According to rev-vdW-DF2, NH/NiSi2(111) adlayer system with Si termination (surface cell area 1.15 nm²) (remark: lies above a mixture of thinner and denser layers in rev-vdW-DF2) has a work function (3.5 per nm²) of 4.29 eV and a mean Bader charge per adsorbate (3.5 per nm²) of -1.29 e.